Computed values

Formula & Space group & System & Theory & Remark & Result \\
\hline
ordered YGa0.5Al0.5 & Fm-3m & - & r2SCAN & - & electrons per atom (filled shells, Al 3p) 2.1; band centre from the Fermi level (filled shells, Al 3p) -2.15 eV \\
In2NpBr6 & P21/c & 237Np Mössbauer spectrum & r2SCAN & - & isomer shift against NpAl2 (Np) -2 mm/s \\
Sc8TiGa2 intermetallic & C2/m & - & r2SCAN & - & mean Bader charge (Sc) 0.90 e; mean Bader charge (Ti) -2.01 e; mean Bader charge (Ga) -2.30 e \\
RbK2Ag3Bi2 intermetallic & R-3m & - & r2SCAN+rVV10 & - & gap slope with pressure -115 meV/GPa; calculated gap slope with log volume 2.52 eV; calculated least direct gap slope with log volume 2.52 eV; hydrostatic bulk modulus 22.0 GPa \\
bismuth gold tin telluride BiAuSnTe3 & P2_1/m & - & r2SCAN+rVV10 & - & band centre from the valence band top (filled shells, Sn 5s) -6.15 eV; electrons per atom (filled shells, Sn 5p) 2.0; electrons per atom (filled shells, Te 5s) 1.9; band centre from the valence band top (filled shells, Te 5s) -11.00 eV; electrons per atom (filled shells, Te 5p) 4.3; band centre from the valence band top (filled shells, Te 5p) -2.48 eV \\
CsInSnBr6 & P312 & - & r2SCAN + SOC & - & r2SCAN gap with the coupling 2.35 eV \\
C9H6Cd2Cl3N7 & P2_1 & - & r2SCAN+rVV10 & - & density 2.56 g/cm³ \\
Zr4SnSiC2 & P-6m2 & 119Sn Mössbauer spectrum & r2SCAN & - & isomer shift against CaSnO3 or SnO2 (Sn) 2.07 mm/s; quadrupole splitting (Sn) 2.64 mm/s; field gradient Vzz (Sn) -31.9 ×10²¹ V/m²; field gradient's asymmetry (Sn) 0.00 \\
Ti6Cr7 intermetallic & R-3m & - & r2SCAN & - & nearest neighbours (Cr–Cr) 2.38 Å; nearest neighbours (Ti–Ti) 2.39 Å; nearest neighbours (Ti–Cr) 2.73 Å \\
barium cobalt vanadium oxide BaCo2V2O8 & R-3 & - & r2SCAN+U & - & mean field temperature 20 K; Curie Weiss temperature -36 K; magnon bandwidth 2.7 meV; fastest magnon speed 0.31 km/s; slowest magnon speed 0.16 km/s \\
Ti3MnN & Cmcm & - & r2SCAN & - & formation energy -0.86 eV/atom \\
sodium beryllium oxide Na6BeO4 & P6_3mc & - & r2SCAN & - & r2SCAN gap without the coupling 2.71 eV \\
Sr2Ag4In3Ga intermetallic & P-4m2 & - & r2SCAN & - & volume 24.6 Å³/atom \\
ScMg5Au6 intermetallic & Immm & - & r2SCAN & - & states at the Fermi level 0.35 per eV per atom \\
ordered Sn0.5Ge0.5S & Pmc2_1 & - & r2SCAN+rVV10 shifted to the HSE06 gap & - & refractive index at 589 nm (along a) 4.32; refractive index at 589 nm (along b) 4.30; refractive index at 589 nm (along c) 4.45 \\
CoIrPt2 & R3m & - & r2SCAN & - & mean Bader basin volume (Co) 10.2 Å³; mean Bader basin volume (Ir) 15.3 Å³; mean Bader basin volume (Pt) 15.5 Å³ \\
Mg7InGa5 intermetallic & Imm2 & - & r2SCAN & - & interband ε2 (0.5 eV) 228; interband ε2 (0.75 eV) 120; interband ε2 (1 eV) 74; interband ε2 (1.25 eV) 50; interband ε2 (1.5 eV) 35; interband ε2 (2 eV) 18 \\
C4H4CdN4O6 & P21/c & - & r2SCAN+rVV10 & - & bulk over shear modulus 4.20; longitudinal sound speed 3.53 km/s; transverse sound speed 1.50 km/s; mean sound speed 1.70 km/s; Debye temperature 229 K; minimum lattice thermal conductivity 0.74 W/(m K) \\
CeGd3S4 & C2/m & - & HSE06 & - & calculated band gap 0.00 eV \\
Nb3TeCl7 & P-3m1 & - & r2SCAN+rVV10 & - & electron mass (in the ab plane) 4.9 m_e; electron mass (along c) 11 m_e \\
ruthenium hafnium germanide Ru2HfGe & Fm-3m & - & r2SCAN & - & nearest neighbours (Ru–Ge) 2.69 Å; nearest neighbours (Ru–Hf) 2.69 Å \\
palladium gallium boride Pd6Ga2B & Fm-3m & - & r2SCAN & - & states at the Fermi level 0.40 per eV per atom \\
HgS2O7 & P2_1/c & - & r2SCAN & - & gap slope with pressure 53.2 meV/GPa; calculated gap slope with log volume -1.13 eV; calculated least direct gap slope with log volume -1.35 eV; hydrostatic bulk modulus 21.3 GPa \\
rubidium copper bromide Rb2CuBr5 & I4mm & - & r2SCAN+rVV10 & - & energy above hull 33 meV/atom; cohesive energy 2.80 eV/atom; density 4.04 g/cm³ \\
scandium rhodium boride ScRh4B4 & P4_2/nmc & - & r2SCAN & - & resistivity times mean free path along worst axis 15.6 ×10⁻¹⁶ Ω m² \\
Rh3PtBi4 intermetallic & P2/m & - & r2SCAN & - & states at the Fermi level per eV per atom of its element (Rh 4d) 0.71; states at the Fermi level per eV per atom of its element (Pt 5d) 0.35; states at the Fermi level per eV per atom of its element (Bi 6s) 0.093; states at the Fermi level per eV per atom of its element (Bi 6p) 0.43 \\
barium platinum oxide BaPt2O6 & P-31m & - & r2SCAN & - & electrons per atom (filled shells, Ba 5p) 5.9; band centre from the Fermi level (filled shells, Ba 5p) -11.18 eV; electrons per atom (filled shells, Pt 5d) 7.3; band centre from the Fermi level (filled shells, Pt 5d) -4.61 eV; electrons per atom (filled shells, O 2p) 4.9; band centre from the Fermi level (filled shells, O 2p) -3.52 eV \\
EuCsBrCl2 & P4/mbm & - & r2SCAN+rVV10 shifted to the HSE06 gap & - & refractive index at long wavelengths 1.68; electronic permittivity 2.82; refractive index at 589 nm 1.72; birefringence at long wavelengths 0.024; birefringence at 589 nm 0.030; Abbe number 23 \\
platinum bismuth telluride Pt2Bi2Te & P2_1/m & - & r2SCAN+rVV10 & - & plasma frequency 3.49 eV; rms Fermi velocity 5.11 ×10⁵ m/s; resistivity times mean free path 22.6 ×10⁻¹⁶ Ω m²; lowest plasma frequency 2.59 eV; highest plasma frequency 4.55 eV; resistivity times mean free path along best axis 13.6 ×10⁻¹⁶ Ω m² \\
copper iron rhodium selenide CuFeRh4Se8 & F-43m & - & r2SCAN & With all its spins parallel, the crystal lies 88 meV per spin above this order in r2SCAN, which is far more than in the model. So its spins don't follow the model, and none of these values can be relied on & Neel temperature 93 K; mean field temperature 128 K; Curie Weiss temperature -209 K; magnon bandwidth 20 meV \\
Sr8PdGa2 intermetallic & C2/m & - & r2SCAN+rVV10 & - & field gradient Vzz (Pd) -3.99 ×10²¹ V/m²; field gradient's asymmetry (Pd) 0.49; quadrupole coupling size (Pd) 63.7 MHz; highest NQR line (Pd) 18.3 MHz; field gradient Vzz (Ga) 3.01 ×10²¹ V/m²; field gradient's asymmetry (Ga) 0.49 \\
LaZrGe3 & P63/mmc & - & r2SCAN & - & electrons per atom (filled shells, La 5d) 2.0; band centre from the Fermi level (filled shells, La 5d) -2.92 eV; electrons per atom (filled shells, La 4f) 0.2; band centre from the Fermi level (filled shells, La 4f) -1.47 eV; electrons per atom (filled shells, Zr 4d) 3.2; band centre from the Fermi level (filled shells, Zr 4d) -2.17 eV \\